First-principles data

According to r2SCAN, GeSe (R-3m) has a density of 5.01 g/cm³, an energy above competing phases of 5 meV/atom and a cohesive energy of 3.44 eV/atom. Measurements on GeSe (Pnma) find a density of 5.6 g/cm³ and a cohesive energy of 642 kJ/mol (heats of formation).